DFT (r2SCAN) run on SiC in #186, C_Si at a 90° Si-core Shockley partial on the (0001) basal plane, 4H polytype, Burgers vector 1/3⟨1-100⟩, line along ⟨11-20⟩, glide plane (0001), core structure: glide set, with the single-period reconstruction, one defect per 12.3 Å of line (remark: this method missed its lab check in Si) finished: binding energy to the dislocation in charge state 0 (positive = attractive) = 1.20 eV
HSE06 on r2SCAN geometries run on GaAs in #216, lithium interstitial at the Ga-core 30-degree Shockley partial, Burgers vector 1/6⟨112⟩, line along ⟨110⟩, glide plane (111), core structure: glide set, with its core atoms paired along the line, one defect per 16.0 Å of line (remark: the same calculation in r2SCAN missed its lab check in Si; includes the potential of a charged line, which depends on the cell) finished: binding energy to the dislocation in charge state +1 (positive = attractive) = 0.70 eV
DFT (r2SCAN) run on Si in #227, As substituting for Si at the vacancy-type Frank partial dislocation, Burgers vector 1/3⟨111⟩, line along ⟨110⟩, fault plane (111), core structure: 5/7 ring, with every atom fourfold, one defect per 15.4 Å of line (remark: this method missed its lab check) finished: binding energy to the dislocation in charge state +1 (positive = attractive) = 0.35 eV
HSE06 on r2SCAN geometries run on Ge in #227, Si dopant at an Ge lattice site, 1/2⟨110⟩{001} Lomer edge dislocation,, Burgers vector 1/2⟨110⟩, line along ⟨110⟩, glide plane (001), core structure: 5/7 ring, one defect per 16.1 Å of line (remark: the same calculation in r2SCAN missed its lab check in Si; an electronic state is unsure; the crystal between the cell's cores is strongly sheared) finished: binding energy to the dislocation in charge state 0 (positive = attractive) = 0.17 eV